Task: estimate the ωB97M-V/SMD//B3LYP-D4 with no outer waters result for the aqueous [Y(HO₂)₃(H₂O)₃] complex (roughly capped square antiprismatic, singlet, ligand bound by 3 O and 3 OH, protonated at coordinated O ×3; ligand, in any protonation state: peroxide).
Answer: Y partial atomic charge (IAO) 1.32 e, average HO₂ ligand charge (IAO) -0.60 e, mean IAO charge of the aqua ligands 0.16 e and IAO charge on the most positive H 0.432 e